Within PBE+U, KLiMnO₂ (No. 12) is found to have an E_f of -1.87 eV per atom.
Within PBE, YMnFe2Al9 (C2/m) is found to have an E_f of -0.37 eV per atom.
HfSiSe4 (P-4m2) was studied in PBE, where its E_f equals -0.48 eV per atom.
ordered In₀.₅Ga₀.₅As₀.₅Sb₀.₅ (No. 160) was studied in PBEsol, where its E_f equals -0.16 eV per atom.
Within PBE+U, AgCoRhF₆ (No. 102) is found to have an E_f of -1.85 eV per atom.
Within PBE, Sn₂Si₂CGe₃ (No. 6) (remark: doubtful: it includes the strain energy of another functional's geometry) is found to have an E_f of 0.25 eV per atom.
Mg2SnZrS2O4 (I4/m) was studied in PBE (remark: doubtful: it includes the strain energy of another functional's geometry), where its E_f equals -1.59 eV per atom.
Mg3SSeTe (P3m1) was studied in r²SCAN, where its E_f equals -1.36 eV per atom.
In3Ga2AlN6 (Cm) was studied in SevenNet-0 (machine-learned potential), where its E_f equals -0.31 eV per atom.
RuCo₄Si₁₀ (No. 139) was studied in PBEsol (remark: doubtful: it includes the strain energy of another functional's geometry), where its E_f equals -0.51 eV per atom.
Within PBE, Ta₂NbVO₁₀ (No. 6) is found to have an E_f of -2.66 eV per atom.
Within LDA, ordered MoSe₀.₅Te₁.₅ (No. 164) (P-3m1 ordering, 5% unlike pairs) is found to have an E_f of -0.30 eV per atom.